Relaxed structures from a DFT study of an adlayer of vtms on Al/Cu-terminated η2-CuAl(001) (axes b < c < a)

They can include metastable forms and reference structures, such as a clean host or a free molecule. Learned potentials proposed many of the starting structures, and made any amorphous part.

A slab (Al72C15Cu66H36Si3), relaxed in rev-vdW-DF2 with the first 96 atoms held:
192
Lattice="12.7364 0 0 -3.9308 11.6078 0 0 0 30" pbc="T T F"
Al 2.988 1.012 6
Al 9.356 1.012 6
Cu 0.957 2.48 6.026
Cu 7.325 2.48 6.026
Al 1.677 4.881 6
Al 8.045 4.881 6
Cu -0.354 6.35 6.026
Cu 6.015 6.35 6.026
Al 0.367 8.75 6
Al 6.735 8.75 6
Cu -1.664 10.219 6.026
Cu 4.704 10.219 6.026
Al 0.236 0.08 6.053
Al 6.604 0.08 6.053
Al -1.074 3.949 6.053
Al 5.294 3.949 6.053
Al -2.385 7.819 6.053
Al 3.984 7.819 6.053
Cu 3.058 3.192 7.314
Cu 9.426 3.192 7.314
Cu 1.748 7.061 7.314
Cu 8.116 7.061 7.314
Cu 0.438 10.931 7.314
Cu 6.806 10.931 7.314
Cu 5.284 1.789 7.399
Cu 11.652 1.789 7.399
Cu 3.973 5.659 7.399
Cu 10.341 5.659 7.399
Cu 2.663 9.528 7.399
Cu 9.031 9.528 7.399
Al 0.909 2.464 8.638
Al 7.277 2.464 8.638
Al -0.401 6.334 8.638
Al 5.967 6.334 8.638
Al -1.711 10.203 8.638
Al 4.657 10.203 8.638
Al 3.487 1.181 8.86
Al 9.855 1.181 8.86
Al 2.177 5.05 8.86
Al 8.545 5.05 8.86
Al 0.866 8.919 8.86
Al 7.235 8.919 8.86
Al 4.754 3.767 9.083
Al 11.123 3.767 9.083
Al 3.444 7.636 9.083
Al 9.812 7.636 9.083
Al 2.134 11.505 9.083
Al 8.502 11.505 9.083
Cu 1.69 0.572 10.321
Cu 8.059 0.572 10.321
Cu 0.38 4.442 10.321
Cu 6.748 4.442 10.321
Cu -0.93 8.311 10.321
Cu 5.438 8.311 10.321
Cu 2.605 3.039 10.406
Cu 8.974 3.039 10.406
Cu 1.295 6.908 10.406
Cu 7.663 6.908 10.406
Cu -0.015 10.777 10.406
Cu 6.353 10.777 10.406
Al 3.986 1.35 11.72
Al 10.354 1.35 11.72
Al 0.37 2.282 11.668
Al 6.738 2.282 11.668
Cu 4.707 3.75 11.694
Cu 11.075 3.75 11.694
Al 2.676 5.219 11.72
Al 9.044 5.219 11.72
Al -0.941 6.151 11.668
Al 5.427 6.151 11.668
Cu 3.397 7.62 11.694
Cu 9.765 7.62 11.694
Al 1.366 9.088 11.72
Al 7.734 9.088 11.72
Al -2.251 10.02 11.668
Al 4.117 10.02 11.668
Cu 2.086 11.489 11.694
Cu 8.455 11.489 11.694
Cu 1.75 0.593 12.982
Cu 8.119 0.593 12.982
Cu 0.44 4.462 12.982
Cu 6.808 4.462 12.982
Cu -0.87 8.331 12.982
Cu 5.498 8.331 12.982
Cu 2.666 3.059 13.067
Cu 9.034 3.059 13.067
Cu 1.355 6.928 13.067
Cu 7.723 6.928 13.067
Cu 0.045 10.798 13.067
Cu 6.413 10.798 13.067
Al 4.659 3.734 14.305
Al 11.028 3.734 14.305
Al 3.349 7.604 14.305
Al 9.717 7.604 14.305
Al 2.039 11.473 14.305
Al 8.407 11.473 14.305
Al 5.897 6.31 14.534
Al -1.794 10.169 14.525
Al 4.599 10.157 14.527
Al 0.919 2.498 14.632
Al 7.293 2.498 14.641
Al -0.39 6.321 14.629
Al 3.469 1.131 14.709
Al 9.844 1.136 14.703
Al 2.155 5.044 14.736
Al 8.489 5.085 14.724
Al 0.831 8.944 14.737
Al 7.201 8.906 14.78
Cu 1.272 0.439 16.034
Cu 7.656 0.435 16.029
Cu 5.44 1.811 15.996
Cu 11.821 1.802 15.992
Cu 10.471 5.738 16.005
Cu 4.134 5.723 16.081
Cu -1.348 8.164 16.066
Cu 2.827 9.632 16.092
Cu 9.214 9.57 16.146
Cu -0.094 4.29 16.174
Cu 6.27 4.261 16.188
Cu 4.998 8.156 16.176
Al 3.928 3.478 17.123
Al 10.374 3.492 17.118
Al 2.613 7.38 17.137
Cu 3.355 1.118 17.182
Cu 9.742 1.139 17.18
Cu 8.414 4.917 17.195
Cu 1.979 4.997 17.228
Al 6.554 6.511 17.224
Cu 0.73 8.95 17.216
Al 5.212 10.397 17.225
Cu 7.174 8.887 17.292
Al -1.25 10.373 17.251
Al 1.175 2.53 17.623
Al 7.561 2.491 17.625
Al -0.146 6.488 17.605
Al 1.611 11.384 17.609
Al 8.011 11.374 17.625
Al 9.325 7.361 17.668
C -0.025 0.407 19.392
C 6.344 0.363 19.377
C 0.346 1.9 19.358
C 6.726 1.856 19.361
C -1.121 6.471 19.372
H 3.338 11.354 19.432
H -0.557 2.532 19.476
H 5.83 2.495 19.484
H -1.214 5.385 19.549
C 10.239 7.171 19.474
H -3.026 11.407 19.468
H -2.335 8.232 19.761
H 3.131 0.748 19.991
H 9.533 0.849 20.007
H 0.319 9.398 20.011
H 7.114 5.424 20.054
H -0.416 6.848 20.138
H 6.532 9.542 20.082
H 7.415 2.113 20.188
H 1.031 2.173 20.184
H 9.624 4.015 20.201
H 6.901 7.182 20.273
H 8.2 9.138 20.537
C 7.368 6.284 20.698
H 1.872 9.045 20.802
C 7.321 9.732 20.83
C 3.716 0.899 20.915
Si 9.25 6.384 20.906
C 0.962 9.664 20.868
Si 1.383 11.505 20.888
Si 7.753 11.561 20.905
C 10.083 0.933 20.961
H 3.915 1.978 21.009
C 9.746 4.58 21.142
H 10.256 2.001 21.153
H 10.782 4.451 21.489
H 6.906 6.1 21.683
H 3.079 0.602 21.764
H 9.424 0.552 21.758
H 6.963 9.349 21.799
H 0.425 9.374 21.787
H 9.078 4.116 21.886
C -0.065 0.275 22.48
C 6.28 0.259 22.468
H 0.263 1.324 22.545
H 6.592 1.314 22.518
C 9.685 7.309 22.494
H 9.373 8.364 22.463
H -3.097 11.247 22.518
H 3.256 11.245 22.526
H -1.962 7.288 22.652
H 5.67 0.047 23.36
H 12.068 0.056 23.375
H 9.209 6.843 23.371

A slab (Al72C20Cu66H48Si4), relaxed in rev-vdW-DF2 with the first 96 atoms held:
210
Lattice="12.7364 0 0 -3.9308 11.6078 0 0 0 30" pbc="T T F"
Al 2.988 1.012 6
Al 9.356 1.012 6
Cu 0.957 2.48 6.026
Cu 7.325 2.48 6.026
Al 1.677 4.881 6
Al 8.045 4.881 6
Cu -0.354 6.35 6.026
Cu 6.015 6.35 6.026
Al 0.367 8.75 6
Al 6.735 8.75 6
Cu -1.664 10.219 6.026
Cu 4.704 10.219 6.026
Al 0.236 0.08 6.053
Al 6.604 0.08 6.053
Al -1.074 3.949 6.053
Al 5.294 3.949 6.053
Al -2.385 7.819 6.053
Al 3.984 7.819 6.053
Cu 3.058 3.192 7.314
Cu 9.426 3.192 7.314
Cu 1.748 7.061 7.314
Cu 8.116 7.061 7.314
Cu 0.438 10.931 7.314
Cu 6.806 10.931 7.314
Cu 5.284 1.789 7.399
Cu 11.652 1.789 7.399
Cu 3.973 5.659 7.399
Cu 10.341 5.659 7.399
Cu 2.663 9.528 7.399
Cu 9.031 9.528 7.399
Al 0.909 2.464 8.638
Al 7.277 2.464 8.638
Al -0.401 6.334 8.638
Al 5.967 6.334 8.638
Al -1.711 10.203 8.638
Al 4.657 10.203 8.638
Al 3.487 1.181 8.86
Al 9.855 1.181 8.86
Al 2.177 5.05 8.86
Al 8.545 5.05 8.86
Al 0.866 8.919 8.86
Al 7.235 8.919 8.86
Al 4.754 3.767 9.083
Al 11.123 3.767 9.083
Al 3.444 7.636 9.083
Al 9.812 7.636 9.083
Al 2.134 11.505 9.083
Al 8.502 11.505 9.083
Cu 1.69 0.572 10.321
Cu 8.059 0.572 10.321
Cu 0.38 4.442 10.321
Cu 6.748 4.442 10.321
Cu -0.93 8.311 10.321
Cu 5.438 8.311 10.321
Cu 2.605 3.039 10.406
Cu 8.974 3.039 10.406
Cu 1.295 6.908 10.406
Cu 7.663 6.908 10.406
Cu -0.015 10.777 10.406
Cu 6.353 10.777 10.406
Al 3.986 1.35 11.72
Al 10.354 1.35 11.72
Al 0.37 2.282 11.668
Al 6.738 2.282 11.668
Cu 4.707 3.75 11.694
Cu 11.075 3.75 11.694
Al 2.676 5.219 11.72
Al 9.044 5.219 11.72
Al -0.941 6.151 11.668
Al 5.427 6.151 11.668
Cu 3.397 7.62 11.694
Cu 9.765 7.62 11.694
Al 1.366 9.088 11.72
Al 7.734 9.088 11.72
Al -2.251 10.02 11.668
Al 4.117 10.02 11.668
Cu 2.086 11.489 11.694
Cu 8.455 11.489 11.694
Cu 1.75 0.593 12.982
Cu 8.119 0.593 12.982
Cu 0.44 4.462 12.982
Cu 6.808 4.462 12.982
Cu -0.87 8.331 12.982
Cu 5.498 8.331 12.982
Cu 2.666 3.059 13.067
Cu 9.034 3.059 13.067
Cu 1.355 6.928 13.067
Cu 7.723 6.928 13.067
Cu 0.045 10.798 13.067
Cu 6.413 10.798 13.067
Al 4.659 3.734 14.305
Al 11.028 3.734 14.305
Al 3.349 7.604 14.305
Al 9.717 7.604 14.305
Al 2.039 11.473 14.305
Al 8.407 11.473 14.305
Al -1.8 10.183 14.509
Al 4.601 10.157 14.512
Al 0.925 2.512 14.649
Al 7.285 2.49 14.642
Al -0.401 6.309 14.62
Al 3.484 1.14 14.724
Al 9.84 1.136 14.705
Al 2.155 5.04 14.682
Al 8.521 5.043 14.718
Al 6 6.335 14.656
Al 0.839 8.936 14.714
Al 7.21 8.95 14.762
Cu 7.666 0.423 16.014
Cu 1.295 0.461 16.021
Cu 11.811 1.805 15.996
Cu 4.115 5.669 15.968
Cu 10.468 5.758 16.037
Cu -1.341 8.192 16.026
Cu 5.446 1.867 16.058
Cu 6.291 4.278 16.148
Cu 5.016 8.143 16.125
Cu 2.844 9.615 16.062
Cu 9.234 9.576 16.147
Cu -0.141 4.27 16.203
Al 10.262 3.498 17.09
Cu 1.995 4.917 17.137
Al 2.614 7.322 17.055
Cu 9.742 1.12 17.182
Cu 3.367 1.304 17.203
Cu 8.343 5.049 17.198
Cu 7.21 8.747 17.245
Cu 0.747 8.954 17.169
Al 5.279 10.351 17.197
Al -1.173 10.47 17.192
Al -0.123 6.454 17.528
Al 1.187 2.52 17.633
Al 6.244 6.429 17.644
Al 8.009 11.326 17.608
Al 1.591 11.375 17.581
Al 7.514 2.476 17.67
Al 4.181 3.701 17.703
Al 9.358 7.373 17.742
H 4.139 6.662 19.085
H 3.563 11.217 19.059
C 5.073 6.085 19.248
C 6.537 0.131 19.296
C 0.305 1.847 19.328
C -0.804 7.09 19.319
C 0.006 0.338 19.363
C 6.808 1.637 19.412
H -0.632 2.429 19.404
H -2.971 11.376 19.42
C 4.782 4.589 19.451
C -2.323 7.339 19.484
H -0.237 8.03 19.464
H 5.871 2.166 19.642
H 5.741 4.091 19.692
H 10.07 3.989 19.784
H 1.446 4.661 19.835
H 2.442 8.539 19.827
H -2.483 8.369 19.866
H -0.385 6.395 20.068
H 5.548 6.538 20.137
H -0.266 10.079 20.06
H 7.525 1.876 20.22
H 0.935 2.157 20.181
H 7.158 9.202 20.163
H 9.344 0.059 20.274
H 7.596 5.412 20.28
H 10.071 1.676 20.385
H 3.198 1.924 20.366
H -1.101 4.409 20.537
H 2.043 6.175 20.559
C 10.545 4.46 20.664
C 1.972 5.086 20.708
C 2.803 9.073 20.724
H 3.903 9.127 20.659
C 10.049 0.678 20.849
Si 2.02 10.79 20.833
Si 9.869 6.206 20.903
Si 7.829 11.502 20.909
Si 3.673 4.313 20.953
C 0.152 10.535 20.972
C 8.02 5.976 21.127
C 7.624 9.636 21.065
H 7.468 6.92 21.223
H 8.596 9.141 21.21
H -0.393 11.471 21.157
C 3.486 2.47 21.28
H 10.281 3.84 21.537
H 4.439 2.047 21.632
H 1.341 4.91 21.596
H 2.546 8.458 21.602
H -0.061 9.849 21.81
H 9.637 0.798 21.864
H 6.987 9.381 21.928
H 7.835 5.383 22.039
H 2.725 2.265 22.051
C -0.067 0.525 22.437
H -0.012 1.625 22.447
H 4.544 6.197 22.368
H -1.046 7.047 22.409
C 2.615 11.606 22.427
H 0.963 0.135 22.475
H 6.266 1.06 22.487
C 4.439 5.107 22.483
C -2.136 6.913 22.495
H 3.709 11.545 22.515
H 5.438 4.693 22.689
H -2.575 7.894 22.733
H 10.409 6.245 23.35
H 2.177 11.095 23.3
H 12.155 0.208 23.358
H 3.808 4.923 23.368

A slab (Al72C20Cu66H48Si4), relaxed in rev-vdW-DF2 with the first 96 atoms held:
210
Lattice="12.7364 0 0 -3.9308 11.6078 0 0 0 30" pbc="T T F"
Al 2.988 1.012 6
Al 9.356 1.012 6
Cu 0.957 2.48 6.026
Cu 7.325 2.48 6.026
Al 1.677 4.881 6
Al 8.045 4.881 6
Cu -0.354 6.35 6.026
Cu 6.015 6.35 6.026
Al 0.367 8.75 6
Al 6.735 8.75 6
Cu -1.664 10.219 6.026
Cu 4.704 10.219 6.026
Al 0.236 0.08 6.053
Al 6.604 0.08 6.053
Al -1.074 3.949 6.053
Al 5.294 3.949 6.053
Al -2.385 7.819 6.053
Al 3.984 7.819 6.053
Cu 3.058 3.192 7.314
Cu 9.426 3.192 7.314
Cu 1.748 7.061 7.314
Cu 8.116 7.061 7.314
Cu 0.438 10.931 7.314
Cu 6.806 10.931 7.314
Cu 5.284 1.789 7.399
Cu 11.652 1.789 7.399
Cu 3.973 5.659 7.399
Cu 10.341 5.659 7.399
Cu 2.663 9.528 7.399
Cu 9.031 9.528 7.399
Al 0.909 2.464 8.638
Al 7.277 2.464 8.638
Al -0.401 6.334 8.638
Al 5.967 6.334 8.638
Al -1.711 10.203 8.638
Al 4.657 10.203 8.638
Al 3.487 1.181 8.86
Al 9.855 1.181 8.86
Al 2.177 5.05 8.86
Al 8.545 5.05 8.86
Al 0.866 8.919 8.86
Al 7.235 8.919 8.86
Al 4.754 3.767 9.083
Al 11.123 3.767 9.083
Al 3.444 7.636 9.083
Al 9.812 7.636 9.083
Al 2.134 11.505 9.083
Al 8.502 11.505 9.083
Cu 1.69 0.572 10.321
Cu 8.059 0.572 10.321
Cu 0.38 4.442 10.321
Cu 6.748 4.442 10.321
Cu -0.93 8.311 10.321
Cu 5.438 8.311 10.321
Cu 2.605 3.039 10.406
Cu 8.974 3.039 10.406
Cu 1.295 6.908 10.406
Cu 7.663 6.908 10.406
Cu -0.015 10.777 10.406
Cu 6.353 10.777 10.406
Al 3.986 1.35 11.72
Al 10.354 1.35 11.72
Al 0.37 2.282 11.668
Al 6.738 2.282 11.668
Cu 4.707 3.75 11.694
Cu 11.075 3.75 11.694
Al 2.676 5.219 11.72
Al 9.044 5.219 11.72
Al -0.941 6.151 11.668
Al 5.427 6.151 11.668
Cu 3.397 7.62 11.694
Cu 9.765 7.62 11.694
Al 1.366 9.088 11.72
Al 7.734 9.088 11.72
Al -2.251 10.02 11.668
Al 4.117 10.02 11.668
Cu 2.086 11.489 11.694
Cu 8.455 11.489 11.694
Cu 1.75 0.593 12.982
Cu 8.119 0.593 12.982
Cu 0.44 4.462 12.982
Cu 6.808 4.462 12.982
Cu -0.87 8.331 12.982
Cu 5.498 8.331 12.982
Cu 2.666 3.059 13.067
Cu 9.034 3.059 13.067
Cu 1.355 6.928 13.067
Cu 7.723 6.928 13.067
Cu 0.045 10.798 13.067
Cu 6.413 10.798 13.067
Al 4.659 3.734 14.305
Al 11.028 3.734 14.305
Al 3.349 7.604 14.305
Al 9.717 7.604 14.305
Al 2.039 11.473 14.305
Al 8.407 11.473 14.305
Al 4.599 10.145 14.507
Al -1.796 10.179 14.528
Al 0.926 2.495 14.632
Al 7.285 2.483 14.633
Al -0.395 6.327 14.63
Al 3.482 1.139 14.727
Al 9.844 1.139 14.693
Al 2.16 5.043 14.685
Al 8.519 5.044 14.709
Al 5.993 6.34 14.652
Al 0.828 8.943 14.721
Al 7.208 8.948 14.77
Cu 7.675 0.413 15.988
Cu 1.293 0.453 16.045
Cu 11.818 1.809 15.978
Cu 4.124 5.676 15.985
Cu 10.464 5.753 16.018
Cu 2.832 9.607 16.048
Cu 5.451 1.855 16.058
Cu 6.299 4.267 16.133
Cu -1.358 8.183 16.069
Cu -0.109 4.289 16.153
Cu 5.011 8.139 16.153
Cu 9.22 9.599 16.171
Al 10.288 3.496 17.08
Cu 2.012 4.941 17.139
Al 2.632 7.336 17.087
Cu 9.745 1.129 17.161
Cu 3.38 1.263 17.209
Cu 8.355 5.02 17.18
Cu 0.743 8.912 17.189
Al -1.171 10.442 17.226
Al 5.29 10.364 17.182
Cu 7.2 8.754 17.26
Al 1.228 2.553 17.59
Al 6.255 6.407 17.641
Al -0.125 6.472 17.569
Al 1.593 11.35 17.565
Al 7.523 2.438 17.651
Al 4.182 3.668 17.673
Al 9.321 7.373 17.724
Al 7.992 11.378 17.653
H 3.607 11.105 18.969
C 6.607 0.044 19.248
C 0.268 1.998 19.277
H -0.656 2.61 19.287
C 5.204 5.964 19.307
H 4.304 6.608 19.275
C -0.071 0.5 19.399
C 6.94 1.533 19.408
C 4.837 4.476 19.43
C -1.055 6.457 19.358
C -2.382 7.241 19.477
H -3.05 11.538 19.484
H 5.77 3.92 19.64
H -1.208 5.376 19.554
H -2.158 8.303 19.712
H 6.055 2.078 19.768
H 1.524 4.715 19.828
H 7.998 4.806 19.809
H 2.517 8.43 19.837
H 7.745 1.708 20.149
H 0.873 2.347 20.134
H -0.321 6.796 20.111
H 3.126 1.837 20.243
H 9.591 4.124 20.219
H 5.785 6.302 20.184
H -0.035 9.602 20.159
H 6.551 9.741 20.174
H 5.507 11.17 20.338
C 8.79 4.788 20.58
H 7.282 7.78 20.57
H 4.006 9.02 20.624
C 2.062 5.045 20.734
H 2.183 6.137 20.669
C 2.91 8.979 20.712
H -0.363 11.26 20.725
C 6.333 10.611 20.81
Si 2.116 10.692 20.79
Si 3.726 4.179 20.925
C 0.256 10.368 20.899
Si 11.74 0.159 21.022
Si 9.412 6.53 20.958
H 10.264 2.178 21.07
C 3.455 2.33 21.173
C 7.919 7.563 21.441
H 4.389 1.844 21.492
H 8.36 4.325 21.484
H 1.411 4.832 21.599
H 2.661 8.389 21.61
C 11.014 1.74 21.749
H -3.108 10.226 21.826
H 5.972 10.236 21.782
H 2.697 2.131 21.948
H 8.21 8.521 21.89
H 0.002 9.974 21.898
H 11.774 2.51 21.953
H 7.302 7.021 22.177
C -3.662 11.08 22.245
H 7.73 0.084 22.344
H -1.342 5.721 22.276
H 4.685 5.954 22.418
C -2.167 6.43 22.446
C 2.706 11.566 22.355
H 1.011 0.252 22.482
H 6.191 0.958 22.472
C 4.564 4.861 22.473
H 5.564 4.417 22.607
H 10.5 1.51 22.697
H -1.724 7.415 22.668
H 8.612 10.758 23.192
H 2.442 10.977 23.248
H 10.02 6.099 23.341
H 3.973 4.635 23.375

A slab (Al72C20Cu66H48Si4), relaxed in rev-vdW-DF2 with the first 96 atoms held:
210
Lattice="12.7364 0 0 -3.9308 11.6078 0 0 0 30" pbc="T T F"
Al 2.988 1.012 6
Al 9.356 1.012 6
Cu 0.957 2.48 6.026
Cu 7.325 2.48 6.026
Al 1.677 4.881 6
Al 8.045 4.881 6
Cu -0.354 6.35 6.026
Cu 6.015 6.35 6.026
Al 0.367 8.75 6
Al 6.735 8.75 6
Cu -1.664 10.219 6.026
Cu 4.704 10.219 6.026
Al 0.236 0.08 6.053
Al 6.604 0.08 6.053
Al -1.074 3.949 6.053
Al 5.294 3.949 6.053
Al -2.385 7.819 6.053
Al 3.984 7.819 6.053
Cu 3.058 3.192 7.314
Cu 9.426 3.192 7.314
Cu 1.748 7.061 7.314
Cu 8.116 7.061 7.314
Cu 0.438 10.931 7.314
Cu 6.806 10.931 7.314
Cu 5.284 1.789 7.399
Cu 11.652 1.789 7.399
Cu 3.973 5.659 7.399
Cu 10.341 5.659 7.399
Cu 2.663 9.528 7.399
Cu 9.031 9.528 7.399
Al 0.909 2.464 8.638
Al 7.277 2.464 8.638
Al -0.401 6.334 8.638
Al 5.967 6.334 8.638
Al -1.711 10.203 8.638
Al 4.657 10.203 8.638
Al 3.487 1.181 8.86
Al 9.855 1.181 8.86
Al 2.177 5.05 8.86
Al 8.545 5.05 8.86
Al 0.866 8.919 8.86
Al 7.235 8.919 8.86
Al 4.754 3.767 9.083
Al 11.123 3.767 9.083
Al 3.444 7.636 9.083
Al 9.812 7.636 9.083
Al 2.134 11.505 9.083
Al 8.502 11.505 9.083
Cu 1.69 0.572 10.321
Cu 8.059 0.572 10.321
Cu 0.38 4.442 10.321
Cu 6.748 4.442 10.321
Cu -0.93 8.311 10.321
Cu 5.438 8.311 10.321
Cu 2.605 3.039 10.406
Cu 8.974 3.039 10.406
Cu 1.295 6.908 10.406
Cu 7.663 6.908 10.406
Cu -0.015 10.777 10.406
Cu 6.353 10.777 10.406
Al 3.986 1.35 11.72
Al 10.354 1.35 11.72
Al 0.37 2.282 11.668
Al 6.738 2.282 11.668
Cu 4.707 3.75 11.694
Cu 11.075 3.75 11.694
Al 2.676 5.219 11.72
Al 9.044 5.219 11.72
Al -0.941 6.151 11.668
Al 5.427 6.151 11.668
Cu 3.397 7.62 11.694
Cu 9.765 7.62 11.694
Al 1.366 9.088 11.72
Al 7.734 9.088 11.72
Al -2.251 10.02 11.668
Al 4.117 10.02 11.668
Cu 2.086 11.489 11.694
Cu 8.455 11.489 11.694
Cu 1.75 0.593 12.982
Cu 8.119 0.593 12.982
Cu 0.44 4.462 12.982
Cu 6.808 4.462 12.982
Cu -0.87 8.331 12.982
Cu 5.498 8.331 12.982
Cu 2.666 3.059 13.067
Cu 9.034 3.059 13.067
Cu 1.355 6.928 13.067
Cu 7.723 6.928 13.067
Cu 0.045 10.798 13.067
Cu 6.413 10.798 13.067
Al 4.659 3.734 14.305
Al 11.028 3.734 14.305
Al 3.349 7.604 14.305
Al 9.717 7.604 14.305
Al 2.039 11.473 14.305
Al 8.407 11.473 14.305
Al 5.886 6.294 14.508
Al -1.8 10.17 14.503
Al 0.916 2.504 14.641
Al 7.291 2.482 14.64
Al -0.379 6.313 14.634
Al 4.686 10.221 14.647
Al 3.469 1.124 14.703
Al 9.829 1.174 14.703
Al 2.167 5.048 14.718
Al 8.484 5.085 14.724
Al 0.844 8.936 14.722
Al 7.249 8.886 14.737
Cu 1.276 0.438 16.032
Cu 5.428 1.836 15.978
Cu 11.814 1.784 15.997
Cu 10.479 5.718 16.007
Cu -1.319 8.173 16.038
Cu 5.053 8.181 16.026
Cu 7.621 0.411 16.098
Cu 4.119 5.779 16.073
Cu 2.842 9.586 16.066
Cu -0.113 4.282 16.192
Cu 6.269 4.291 16.162
Cu 9.249 9.569 16.152
Al 10.288 3.388 17.072
Al 3.909 3.54 17.104
Cu 9.754 0.909 17.168
Cu 3.341 1.175 17.171
Cu 8.411 4.938 17.187
Cu 1.968 5.107 17.187
Al 6.571 6.585 17.172
Cu 0.815 8.89 17.197
Cu 7.134 9.012 17.213
Al -1.147 10.394 17.18
Al 7.566 2.496 17.603
Al 1.185 2.57 17.601
Al -0.102 6.506 17.581
Al 9.326 7.375 17.639
Al 1.595 11.419 17.615
Al 2.898 7.439 17.674
Al 4.882 10.179 17.693
Al 8.052 11.372 17.667
H 4.956 7.307 19.078
C 0.34 1.983 19.342
C 6.593 2.051 19.322
C 3.995 7.812 19.343
C 0.043 0.475 19.401
C 6.166 0.574 19.395
H -0.594 2.574 19.416
H 5.727 2.739 19.351
C -1.035 6.747 19.356
C 10.235 7.215 19.447
C 4.222 9.325 19.439
H -2.93 11.523 19.479
H 3.157 11.603 19.571
H 3.268 9.806 19.699
H -0.873 5.766 19.838
H -2.512 8.271 19.785
H 9.528 0.502 19.924
H 9.855 3.952 19.855
H 7.26 5.346 19.921
H -0.38 7.46 19.882
H 3.171 4.682 20.1
H 7.25 9.314 20.071
H 0.627 9.428 20.115
H -0.825 10.453 20.062
H 3.291 1.838 20.248
H 0.986 2.311 20.178
H 7.244 2.326 20.175
H 4.943 9.598 20.232
H 4.915 4.911 20.398
H 7.034 7.043 20.414
C 0.085 10.228 20.646
C 7.521 6.097 20.688
C 9.97 4.425 20.846
C 3.909 5.128 20.789
Si 9.395 6.224 20.829
Si 5.051 0.188 20.878
C 10.04 0.71 20.881
Si 7.848 11.593 20.92
H 10.059 1.8 21.013
H 1.099 6.622 20.97
Si 3.588 6.972 20.989
H 8.768 9.291 20.994
C 7.754 9.717 20.967
C 3.834 1.584 21.175
H 11.012 4.288 21.175
H 4.338 2.495 21.524
H 9.325 3.868 21.546
H 7.088 5.753 21.642
C 1.825 7.126 21.623
H -0.244 9.826 21.62
H 9.423 0.282 21.688
H 3.803 4.615 21.758
H 1.504 8.167 21.764
H 3.087 1.295 21.931
H 7.211 9.355 21.854
H 5.73 7.668 22.151
H 2.881 10.702 22.28
C 4.656 7.686 22.376
C 2.214 11.57 22.401
C -0.099 0.576 22.493
H 0.02 1.67 22.505
C 9.898 6.955 22.496
H 0.903 0.127 22.586
H 6.778 0.849 22.562
H 1.778 6.633 22.608
H -1.741 7.03 22.558
H 4.372 8.728 22.59
H 9.481 7.958 22.663
H 9.56 6.308 23.322
H 4.494 7.106 23.299
H 1.614 11.412 23.311
H 12.059 0.292 23.387
